First-principles data

| formula | space group | method | remark | energy of mixing from In3Ga2SbAs4 and In3Al2SbAs4 in the Cm structure [meV/atom] |
|---|---|---|---|---|
| GaAlIn3SbAs4 | Cm, #8 | HSE06 hybrid DFT | doubtful: it includes the strain energy of another functional's geometry | -2.868 |